Computed values

Compound & System & Method & Remark & Zinc-67 quadrupolar coupling C_Q [MHz] \\
\hline
a-InGaZnO4 cooled at a rate of 3 × 10¹² K/s & Zn atom (bonded to 4 O; 2.54 Å from the defect) at interstitial H (charge -1; as a hydroxyl; nearest metals Ga at 2.5 Å, Zn at 2.5 Å, In at 2.6 Å, In at 2.6 Å and Zn at 3.3 Å) & LAK on r2SCAN geometries & such values missed their lab check; a learned potential made the glass; it may ionize in a larger cell; metals trap two of the electrons, and in HSE06 such forms are almost never as stable as charge +1 & 26.1 \\